Calculated properties

When Ca₆Si₂O (Fm-3m, cubic) is calculated with r2SCAN, the formation energy is -1.0 eV/atom.

When Pd₄InGaAl₄ (C2/m, monoclinic) is calculated with r2SCAN, the formation energy is -0.7 eV/atom.

We ran MACE-MPA-0 (machine-learned potential) on SnPd2Cu (Fm-3m) and found that its formation energy is -0.4 eV/atom.

We ran PET-MAD-S 1.6 (machine-learned potential) on Hf₃Mo (Immm, orthorhombic) and found that its formation energy is -0.1 eV/atom.

When Ga₅N₄P (Imm2, orthorhombic) is calculated with LDA (remark: doubtful: it includes the strain energy of another functional's geometry), the formation energy is -0.6 eV/atom.

We ran WC on Rb₂LiSbCl₆ (Fm-3m, cubic) (remark: doubtful: it includes the strain energy of another functional's geometry) and found that its formation energy is -1.6 eV/atom.

When Sc2InAlN4 (Cmmm) is calculated with PET-OMAD-S+D3(BJ) (machine-learned potential), the formation energy is -1.4 eV/atom.

We ran LDA on LuSc₂Ga₂N₅ (R-3m, rhombohedral) (remark: doubtful: it includes the strain energy of another functional's geometry) and found that its formation energy is -1.4 eV/atom.

When HfSnS₄ (P-3m1, trigonal) is calculated with LDA, the formation energy is -1.1 eV/atom.

When Al2NP (R3m) is calculated with r2SCAN, the formation energy is -0.8 eV/atom.

We ran PET-OMat-S (machine-learned potential) on V₂MoCr (F-43m, cubic) and found that its formation energy is -0.1 eV/atom.

When ScPdAuZn (F-43m, cubic) is calculated with WC, the formation energy is -0.7 eV/atom.

We ran HSE06 on Cu₃AlS₄ (I-42m, tetragonal) and found that its formation energy is -0.5 eV/atom.

When YAlSi (P4/nmm, tetragonal) is calculated with HSE06 (remark: doubtful: it includes the strain energy of another functional's geometry), the formation energy is -0.6 eV/atom.

When Mg₂Zn₂Se₃S (Pc, monoclinic) is calculated with PBEsol, the formation energy is -1.0 eV/atom.

When Ga₄PNSb₂ (Pmm2, orthorhombic) is calculated with revTPSS (remark: doubtful: it includes the strain energy of another functional's geometry), the formation energy is 0.0 eV/atom.

When BAl₃P₃As (Pmm2, orthorhombic) is calculated with SCAN (remark: doubtful: it includes the strain energy of another functional's geometry), the formation energy is -0.4 eV/atom.

We ran LDA on In5AlP4Sb2 (P3m1) (remark: doubtful: it includes the strain energy of another functional's geometry) and found that its formation energy is -0.2 eV/atom.

When NiCu₃Ga₂ (P-3m1, trigonal) is calculated with MS2 (remark: doubtful: it includes the strain energy of another functional's geometry), the formation energy is 0.0 eV/atom.

When BaTiSe3 (P4mm) is calculated with SOGGA, the formation energy is -1.4 eV/atom.

We ran LDA on MgCu₂GeTe₄ (I-42m, tetragonal) and found that its formation energy is -0.2 eV/atom.

We ran rSCAN on B₇N₆P (R3m, rhombohedral) (remark: doubtful: it includes the strain energy of another functional's geometry) and found that its formation energy is -1.0 eV/atom.

We ran TPSS on ZrTiSnSe6 (P3m1) (remark: doubtful: it includes the strain energy of another functional's geometry) and found that its formation energy is -1.0 eV/atom.

We ran r2SCAN+D3(BJ) on Hf₂Se₃Te (Cm, monoclinic) and found that its formation energy is -1.4 eV/atom.

When Pd₃TeSe₅ (R3, rhombohedral) is calculated with rev-vdW-DF2 (remark: doubtful: it includes the strain energy of another functional's geometry), the formation energy is -0.3 eV/atom.

When Mo₂Al₃ (C2/m, monoclinic) is calculated with HSE06, the formation energy is -0.2 eV/atom.

We ran LDA on Ca₂PtPd (Fm-3m, cubic) and found that its formation energy is -0.8 eV/atom.

When CdSnO2 (I-42d) is calculated with r2SCAN+rVV10, the formation energy is -1.0 eV/atom.

We ran MACE-MPA-0 (machine-learned potential) on Ta₂HfC₃ (Immm, orthorhombic) and found that its formation energy is -0.8 eV/atom.

We ran PBEsol on Ba₄SbAs₃O₁₄ (C2/m, monoclinic) and found that its formation energy is -1.9 eV/atom.

We ran vdW-DF-cx on Cs2SrCaI2Br4 (I4/mmm) and found that its formation energy is -2.4 eV/atom.

When AlScGa (P6₃/mmc, hexagonal) is calculated with LDA (remark: doubtful: it includes the strain energy of another functional's geometry), the formation energy is -0.4 eV/atom.